Calculated properties

formula & case & theory & remark & energy required to remove the adatom from the surface to vacuum as a free atom [eV] \\
\hline
isolated Mo adatom on clean m-HfO2(-111) & before reaction with the surface & DFT (PBEsol) & the same calculation in r2SCAN+rVV10 missed its lab check; rests on an intact structure that is metastable against reacting with the surface & 1.43 \\
single tantalum adatom on a bare InP(110) surface & including reactions with the surface & HSE06+D3(BJ)//r²SCAN+rVV10 & the same calculation in r2SCAN+rVV10 missed its lab check; it reacts with the surface, and a lower structure may well be missing & 5.82 \\
isolated Rh adatom on Cl-terminated Si(100)-(2×1) (one Cl per dimer atom) & including reactions with the surface & HSE06+D3(BJ)//r²SCAN+rVV10 & the same calculation in r2SCAN+rVV10 missed its lab check; an atom lies within the surface; it reacts with the surface, and a lower structure may well be missing & 4.46 \\
a single Ag adatom on bare GaAs(110) & unreacted with the surface & HSE06+D3(BJ)//r²SCAN+rVV10 & the same calculation in r2SCAN+rVV10 missed its lab check & 1.75 \\
a single In adatom on bare θ-TaN(0001), ending in Ta & unreacted with the surface & DFT (PBEsol) & the same calculation in r2SCAN+rVV10 missed its lab check & 3.33 \\
Rh_1/α-MoO3(010) (adatom on the bare support) & before reaction with the surface & HSE06+D3(BJ)//r²SCAN+rVV10 & the same calculation in r2SCAN+rVV10 missed its lab check; the program warned about an electronic state & 2.91 \\
single Ir adatom on 1L-MoS2 & before reaction with the surface & DFT (PBEsol) & the same calculation in r2SCAN+rVV10 missed its lab check & 4.08 \\
isolated Ir adatom on clean β-Si3N4(0001) & before reaction with the surface & rev-vdW-DF2 & the same calculation in r2SCAN+rVV10 missed its lab check; the surface is metastable, as it has a lower form & 6.22 \\
single Ru adatom on hydroxylated α-Al2O3(0001), with 15.3 bridging OH per nm² & before reaction with the surface & r²SCAN+rVV10 & this method missed its lab check; rests on an intact structure that is metastable against reacting with the surface & 1.01 \\
single Co adatom on α-cristobalite SiO2(101) with 4.9 Si-CH3 per nm² & before reaction with the surface & DFT (PBEsol) & the same calculation in r2SCAN+rVV10 missed its lab check; rests on an intact structure that is metastable against reacting with the surface & 0.46 \\
isolated Ti adatom on clean β-Mo2N(001) & before reaction with the surface & r²SCAN+rVV10 & this method missed its lab check; the slab's magnetism may be an artefact & 4.08 \\
a single Ru adatom on monolayer WS2 & unreacted with the surface & rev-vdW-DF2 & the same calculation in r2SCAN+rVV10 missed its lab check & 2.87 \\
a single Fe adatom on graphene & unreacted with the surface & DFT (PBEsol) & the same calculation in r2SCAN+rVV10 missed its lab check & 1.45 \\
isolated Rh adatom on NH-terminated TiN(111) (1 ML NH on the sites of the next N layer) & before reaction with the surface & RPBE & the same calculation in r2SCAN+rVV10 missed its lab check; rests on an intact structure that is metastable against reacting with the surface; an idealized termination & 1.67 \\
isolated Ir adatom on the clean p(2×2) buckled-dimer Ge(100) surface & including reactions with the surface & r²SCAN+rVV10 & this method missed its lab check; it reacts with the surface, and a lower structure may well be missing & 5.68 \\
a single Mo adatom on monolayer 1T-PtSe2 & unreacted with the surface & r²SCAN+rVV10 & this method missed its lab check; rests on an intact structure that is metastable against reacting with the surface & 1.63 \\
single Pt atom adsorbed on Cu(100) & before reaction with the surface & r²SCAN+rVV10 & this method missed its lab check & 5.41 \\
a single Rh adatom on Al(111) & including any reaction with the surface & RPBE & the same calculation in r2SCAN+rVV10 missed its lab check; it reacts with the surface, and a lower structure may well be missing & 5.20 \\
single nickel adatom on a bare MgO(100) surface & before reaction with the surface & rev-vdW-DF2 & the same calculation in r2SCAN+rVV10 missed its lab check; the program warned about an electronic state & 1.80 \\
single titanium adatom on a bare TaC(100) surface & before reaction with the surface & r²SCAN+rVV10 & this method missed its lab check & 3.57 \\
single Ir atom adsorbed on Rh(111) & before reaction with the surface & DFT (PBEsol) & the same calculation in r2SCAN+rVV10 missed its lab check & 5.85 \\
single Sn adatom on clean NiSi(010) (Pnma setting with b as the shortest axis) & including reactions with the surface & RPBE & the same calculation in r2SCAN+rVV10 missed its lab check; may include a change of the surface itself; it reacts with the surface, and a lower structure may well be missing; the thin slab distorts; the surface is metastable, as it has a lower form & 3.61 \\
single titanium adatom on a bare AlN(10-10) surface & before reaction with the surface & rev-vdW-DF2 & the same calculation in r2SCAN+rVV10 missed its lab check & 4.04 \\
single Re atom adsorbed on W(110) & before reaction with the surface & DFT (PBEsol) & the same calculation in r2SCAN+rVV10 missed its lab check & 7.63 \\
Ag adatom on bare WC(0001), W-terminated & before reaction with the surface & r²SCAN+rVV10 & this method missed its lab check & 3.11 \\
a single Rh adatom on bare Si0.5Ge0.5(100), with buckled dimers (p(2×2)) & including any reaction with the surface & r²SCAN+rVV10 & this method missed its lab check; an atom lies within the surface; it reacts with the surface, and a lower structure may well be missing & 5.28 \\
single iridium adatom on a bare GaN(10-10) surface & before reaction with the surface & rev-vdW-DF2 & the same calculation in r2SCAN+rVV10 missed its lab check & 3.96 \\
single Rh adatom on bare wurtzite ZnO(10-10) & before reaction with the surface & rev-vdW-DF2 & the same calculation in r2SCAN+rVV10 missed its lab check & 2.55 \\
single Ir adatom on bare rutile TiO2(110) & before reaction with the surface & r²SCAN+rVV10 & this method missed its lab check; depends on the slab's thickness & 2.67 \\
a single Nb adatom on Ru(0001) & unreacted with the surface & RPBE & the same calculation in r2SCAN+rVV10 missed its lab check & 6.39 \\
single Au adatom on monolayer h-BN & before reaction with the surface & r²SCAN+rVV10 & this method missed its lab check & 0.54 \\
single cobalt adatom on a bare ZrN(100) surface & before reaction with the surface & RPBE & the same calculation in r2SCAN+rVV10 missed its lab check & 2.47 \\